Compound	observed	Theory	Enthalpy of formation [eV/atom]
orthoenstatite-type magnesium metagermanate	MgGeO3 (phase not stated): formation enthalpy = -1208.3 kJ/mol (298 K)	r2SCAN meta-GGA	-2.35